Simulation summary

Compound & Symmetry & System & Method & Remark & Result \\
\hline
nickel(II) tungstate & #14 & - & DFT (r2SCAN) & - & lattice parameter a 5.514 angstrom; unit-cell edge length b 4.679 angstrom; cell parameter along the c axis 5.545 angstrom; calculated density 7.820 g/cm^3; ⟨d_NN⟩ 1.912 angstrom; β angle of the conventional unit cell 114.5 deg \\
EuAuAs & #194 & (11-20) surface plane, 4.4 Å thick film & hybrid DFT (HSE06) & doubtful & electron affinity 3.40 eV \\
ZrInSb2 & #38 & point defect Zr_Sb⁰ (5-fold site), relative to the pure elements, supercell of 24 atoms & hybrid DFT (HSE06) & doubtful: it includes the strain energy of another functional's geometry & defect formation enthalpy ΔH_f 1.98 eV \\
MoCoNi2Si5 & #44 & - & SevenNet-0 (machine-learned potential) & - & wavenumber of the lowest-lying optical phonon at the Brillouin zone centre (negative if imaginary) 77.50 cm-1 \\
Y3CuGa2Al3 & #189 & - & r2SCAN+rVV10 & - & volume per atom 19.6 Å³/atom \\
IrCo5 & Cm & (010) surface, 3.8 Å film & PBEsol+DMFT & - & maximum dynamically screened moment of a d shell in the paramagnetic state 1.549 μB; largest instantaneous d-shell magnetic moment 1.867 μB; mass enhancement factor 3.711 \\
Y2RuFe3 & #194 & - & hybrid DFT (HSE06) & - & calculated band-gap energy 0.00 eV \\
FeCo3 & #166 & (11-20) surface plane, 4.9 Å thick film & DFT (r2SCAN) & - & work function φ 4.34 eV \\
Ag4In2B2PSe7 & P1 & far pair & PBEsol+D3(BJ) & doubtful: it includes the strain energy of another functional's geometry & defect–defect interaction energy (negative if attractive) -0.020 eV \\
MgHg2O3 & #1 & - & r2SCAN+D3(BJ) & - & mean separation ⟨d⟩ between magnesium and its 2 closest neighbors 2.034 angstrom \\
IrIBr2 & C2 & - & rVV10 & - & electron effective mass m* 0.84 m0 \\
TaNb2WS8 & R3m & neutral S vacancy (site 6 of 8), 36-atom cell & rVV10 & - & density of states N(E) averaged over approximately E_F ± 0.4 eV 0.515 states/eV per atom \\
MgSc4PtCu2 & #166 & (10-10) surface plane, 5.4 Å thick film & DFT (r2SCAN) & - & surface energy per unit area 1.42 J m-2 \\
Ag2Cu2Al3 & #160 & point defect V_Al⁰ (next to 6 Al and 6 Cu), relative to the pure elements, supercell of 28 atoms & PET-OMat-S (machine-learned potential) & - & defect formation enthalpy ΔH_f 1.48 eV \\
Fe2Co & #164 & (10-10) surface plane, 13.7 Å thick film & DFT (PBEsol) & - & net magnetization 2.32 Bohr magnetons per atom \\
Pd6InSb & #187 & point defect V_Pd⁰ (site 1 of 2), relative to the pure elements, supercell of 24 atoms & hybrid DFT (HSE06) & doubtful: it includes the strain energy of another functional's geometry & defect formation enthalpy ΔH_f 1.18 eV \\
calcium fluorosilicate & #148 & point defect V_Ca⁰, relative to the pure elements, supercell of 32 atoms & r2SCAN+D3(BJ)-ATM & - & defect formation enthalpy ΔH_f 15.72 eV \\
gadolinium disulfide & #14 & (001) surface plane, 15.5 Å thick film & DFT (r2SCAN) & - & maximum spin magnetic moment on a single atom 7.002 μB \\
Sr2PrSbO6 & P21/c & neutral Pr vacancy, 40-atom cell & BEEF-vdW & - & total magnetic moment per cell 2.998 μB; maximum spin magnetic moment on a single atom 1.142 μB \\
Sr2CeIrO6 & #14 & point defect Sr_Ir⁰, relative to the pure elements, supercell of 40 atoms & SevenNet-0 (machine-learned potential) & - & defect formation enthalpy ΔH_f -2.88 eV \\
Ru6Pt & R-3m & - & DFT (r2SCAN) & - & volume per atom 13.8 Å³/atom \\
Mg4Pd3In & #123 & point defect Ag_Mg, 1 in every 16 substituted & HISS & - & density of states N(E) averaged over approximately E_F ± 0.4 eV 0.263 states/eV per atom \\
Ba2Pd3AgSb4 & #115 & point defect Ag_i⁰, relative to the pure elements, supercell of 30 atoms & hybrid DFT (HSE06) & doubtful: it includes the strain energy of another functional's geometry & defect formation enthalpy ΔH_f 1.26 eV \\
In4GaAl2As7 & R3m & neutral Ga-on-In antisite (site 4 of 4), 42-atom cell, from the pure elements & mBEEF & doubtful: it includes the strain energy of another functional's geometry & defect formation enthalpy ΔH_f -0.25 eV \\